r2SCAN-D4//ωB97X-D3(BJ) predicts that the gas-phase dissociation PH2(NEtMe) → PH2 + NEtMe (remark: not checked against measurements) has a bond dissociation energy at 0 K of 2.45 eV.

RPBE on rescaled r2SCAN geometries predicts that the C-C pair (interstitial C) in Ir [Fm-3m] (108-site supercell, 2.85 Å apart, sharing 2 host neighbours, each C beside 6 Ir) (remark: not checked against measurements) has a binding energy (positive for attraction) of -0.210 eV.

optB88-vdW//r2SCAN+rVV10 gives the reaction O-H* + Ru(EtCp)2 → O-Ru(EtCp)* + EtCpH (Ru(EtCp)2 = bis(ethylcyclopentadienyl)ruthenium) on hydroxylated monoclinic ZrO2(-111), with 4.5 bridging OH per nm² (1.33 nm² cell) (remark: r2SCAN+rVV10 missed its lab check on barriers) an E_TS − E_IS, with the adsorbed state as initial state (IS) of 1.68 eV and a transition-state energy relative to the separated reactants of 0.53 eV.

PBEsol (partly with r2SCAN force constants) + T-matrix and Boltzmann transport gives Mo on C's site in 4H-SiC [P63mc] (4H polytype, hexagonal (h) C site, neutral, Mo relaxed off the site, like an interstitial beside a vacancy, 1e20 defects/cm³, averaged over directions) (remark: the same calculation in r2SCAN missed its lab check; from a small supercell, whose images affect the defect strongly) a phonon thermal conductivity k_ph at room temperature for a Casimir length of 20 nm of 20.1 W m⁻¹ K⁻¹, a phonon thermal conductivity k_ph at room temperature for a Casimir length of 100 nm of 35.8 W m⁻¹ K⁻¹ and a phonon thermal conductivity k_ph at room temperature for a Casimir length of 1000 nm of 57.3 W m⁻¹ K⁻¹.

r2SCAN on PBEsol geometries gives anti-site disordering in orthorhombic RhSi [Pnma] (LRO parameter 0.76, ordered = 1, random = 0) (remark: the lattice partly rebuilt itself on relaxing; a cell changed shape, which a film might not allow) an estimated relative weight of Si states in the Fermi-level PDOS of 12 % and an estimated relative weight of Rh states in the Fermi-level PDOS of 88 %.

DD-r2SCAN gives antisite zinc on the gallium sublattice complexed with a tin atom occupying a gallium lattice site (Zn_{Ga}–Sn_{Ga}) in monoclinic InGaZnO4 [P2/m] (cation-ordered structure, lowest-energy configuration for each charge state) (remark: not checked against measurements) a minimum principal component of the elastic dipole tensor for q = 0 (positive = expansive) of 10.3 eV, a median of the three elastic dipole tensor eigenvalues for the defect with charge 0 (positive when the crystal tends to expand) of 12.2 eV and a largest principal value of the elastic dipole tensor in charge state 0 (positive for lattice expansion) of 12.3 eV.

B2GP-PLYP-D3(BJ)//ωB97X-D3(BJ) gives the gas-phase electron-impact dissociative ionization WClBr4 + e⁻ → Br⁺ + WClBr3 + 2e⁻ (remark: not checked against measurements) a 0 K thermochemical threshold energy of 13.95 eV.

transition-state theory on RPBE with r2SCAN+rVV10's prefactor gives a Hf monomer on bare TiN(100) (remark: the same calculation in r2SCAN+rVV10 missed its lab check on barriers; the program warned about an electronic state) a single-path hopping rate in the most favorable direction at 25 °C of 2.3e+08 s⁻¹, a single-path hopping rate in the most favorable direction at 100 °C of 1.2e+09 s⁻¹, a single-path hopping rate in the most favorable direction at 250 °C of 8.6e+09 s⁻¹ and a single-path hopping rate in the most favorable direction at 400 °C of 2.5e+10 s⁻¹.

B2GP-PLYP-D3(BJ)//ωB97X-D3(BJ) gives the gas-phase dissociative electron attachment e⁻ + RhCp(CO)(PF3) → RhCp(CO)⁻ + PF3 (remark: not checked against measurements) a 0 K thermochemical threshold energy of 1.00 eV.

r2SCAN+rVV10 predicts that trisilylamine adsorbed on hydroxylated anatase TiO2(001), with 4.7 terminal OH per nm² (coverage 0.78 per nm², intact) (remark: the real surface's reconstruction is left out) has a slab deformation energy of 1.40 eV, an adsorbate strain energy (distortion/interaction analysis) of 2.49 eV, a ΔE_int of the deformed adsorbate and slab of -4.64 eV and a change in nonlocal dispersion energy on adsorption of -0.59 eV.

RPBE//rev-vdW-DF2 gives C–O bond scission in CO* to give C* + O* on the Ru(0001) surface precovered with 9.8 CO/nm² (A = 1.02 nm²) an energy barrier for the surface reaction from the adsorbed initial state of 2.75 eV, an activation energy of the reverse reaction from the separately adsorbed products of 1.93 eV, an E_a,app (from the gas-phase reactant) of 1.81 eV and an E_TS(covered) − E_TS(clean), both relative to the gas phase of 1.04 eV.

PBEsol on rescaled r2SCAN geometries predicts that a free-standing 0.72 nm thick (100) film of NiAl [Pm-3m] (5 atomic layers, both faces Al-terminated, with 6.1 H atoms/nm² adsorbed in an ordered layer on the top face, 300 K, current along [010]) (remark: not checked against measurements) has a ballistic electrical conductance per unit width with a rigid -0.2 eV shift of the Fermi level of 7.40 G₀/nm, a ballistic electrical conductance per unit width with a rigid -0.1 eV shift of the Fermi level of 7.11 G₀/nm, a ballistic electrical conductance per unit width with a rigid +0.1 eV shift of the Fermi level of 8.11 G₀/nm and a ballistic electrical conductance per unit width with a rigid +0.2 eV shift of the Fermi level of 7.98 G₀/nm.